DFT results

A neutral vacant Zr site (VZr) (site 3 of 5) in Zr₄InN [P2/m] (24-atom cell, from the pure elements) was studied in HSE06 hybrid DFT (remark: doubtful: it includes the strain energy of another functional's geometry), where its E_form equals 2.09 eV.

Within r2SCAN meta-GGA, neutral antisite Cd on the Sn sublattice (CdSn) in Pb₃CdSn₂S₆ [P1̄] (36-atom cell, from the pure elements) (remark: doubtful: it includes the strain energy of another functional's geometry) is found to have an E_form of -0.56 eV.